First-principles data

- Hf₅C₄N [I4/m]: DFT (r2SCAN) density of states within about 0.2 eV of the Fermi level 0.138 states/eV per atom
- Hf6GeAs2 [P-62m]: DFT (r2SCAN) density of states within about 0.2 eV of the Fermi level 0.319 states/eV per atom
- MgScCu₂(101̄0) slab [P6₃/mmc], 11.4 Å film: DFT (r2SCAN) density of states within about 0.2 eV of the Fermi level 0.682 states/eV per atom
- Ag₃Al(0 0 1) slab [C2/c], 7.0 Å film: HSEsol (remark: doubtful) density of states within about 0.2 eV of the Fermi level 0.343 states/eV per atom
- In₂SbSe(1 1 0) slab [P4/mmm], 11.9 Å film: BEEF-vdW (remark: doubtful) density of states within about 0.2 eV of the Fermi level 0.326 states/eV per atom
- W₂Pt₄Ni₃ [C2/m]: DFT (PBEsol) density of states within about 0.2 eV of the Fermi level 0.465 states/eV per atom, shear modulus (Hill average) 124.1 GPa, Young's modulus (Hill average) 326.2 GPa, Poisson's ratio (Hill average) 0.315, longitudinal speed of sound in a polycrystal 5.041 km/s, transverse speed of sound in a polycrystal 2.621 km/s
- Sc₄InSnC₂(112̄0) slab [P6̄m2], 8.3 Å film: DFT (r2SCAN) density of states within about 0.2 eV of the Fermi level 0.426 states/eV per atom
- Ta₂NbP₃(101̄0) slab [R32], 6.6 Å film: hybrid DFT (HSE06) (remark: doubtful: the average over energy may be far from the value at the Fermi level itself, and can even change the other way) density of states within about 0.2 eV of the Fermi level 0.151 states/eV per atom
- Y6GaSb2 [P-62m], (10-10) surface, 7.1 Å film: DFT (PBEsol) density of states within about 0.2 eV of the Fermi level 1.565 states/eV per atom
- TiAu, (100) thin film, about 14 Å thick, with Ag for the outermost Au: DFT (PBEsol) density of states within about 0.2 eV of the Fermi level 1.150 states/eV per atom, spin polarisation near the Fermi level 1.58 %, largest spin moment on one atom 0.896 μB
- ScNiSn [F-43m], (110) surface, 6.5 Å film: vdW-DF-cx density of states within about 0.2 eV of the Fermi level 0.991 states/eV per atom
- YHfN₂(112̄0) slab [R3̄m], 9.8 Å film: r2SCAN+SOC (remark: doubtful) density of states within about 0.2 eV of the Fermi level 0.372 states/eV per atom
- SrZn2GeSi [I4mm], (100) surface, 8.7 Å film: N12 (remark: doubtful) density of states within about 0.2 eV of the Fermi level 0.309 states/eV per atom
- AlB2-type vanadium diboride(101̄1) slab [P6/mmm], 11.7 Å film: mBEEF density of states within about 0.2 eV of the Fermi level 0.349 states/eV per atom
- Y₃Se₂ [R3̄c]: DFT (PBEsol) density of states within about 0.2 eV of the Fermi level 0.835 states/eV per atom, shear modulus (Hill average) 20.06 GPa, Young's modulus (Hill average) 55.02 GPa, elastic constant C11 101.6 GPa, elastic constant C12 52.59 GPa, elastic constant C13 56.57 GPa
- MnFeAl₂ [I4̄m2]: HISS density of states within about 0.2 eV of the Fermi level 0.292 states/eV per atom, spin polarisation near the Fermi level -18.71 %, largest spin moment on one atom 3.691 μB
- Y₂PdGe(1 1 0) slab [Amm2], 11.5 Å film: r2SCAN+SOC density of states within about 0.2 eV of the Fermi level 0.514 states/eV per atom
- Au₄Ag₃(0 0 1) slab [Immm], 10.0 Å film: DFT (LDA) density of states within about 0.2 eV of the Fermi level 0.264 states/eV per atom
- MnCoS₂ [P4̄m2]: HSEsol density of states within about 0.2 eV of the Fermi level 0.182 states/eV per atom, mean Fermi velocity 5.764 10⁵ m/s
- MgScS₂(112̄0) slab [R3̄m], 10.8 Å film: DFT (r2SCAN) density of states within about 0.2 eV of the Fermi level 0.620 states/eV per atom
- Co (cobalt), (0001) thin film, about 15 Å thick, with Ni for the outermost Co: DFT (r2SCAN) density of states within about 0.2 eV of the Fermi level 0.885 states/eV per atom, spin polarisation near the Fermi level -65.06 %, largest spin moment on one atom 1.967 μB
- Zr₂TiIr₂In₃(0 1 0) slab [Amm2], 12.9 Å film: r2SCAN+SOC density of states within about 0.2 eV of the Fermi level 0.570 states/eV per atom
- Ta₄CN(0 1 0) slab [C2/m], 9.3 Å film: DFT (PBEsol) density of states within about 0.2 eV of the Fermi level 0.622 states/eV per atom
- Y₃Co₂Ni(1 1 0) slab [P4/mmm], 4.7 Å film: DFT (r2SCAN) (remark: doubtful) density of states within about 0.2 eV of the Fermi level 0.632 states/eV per atom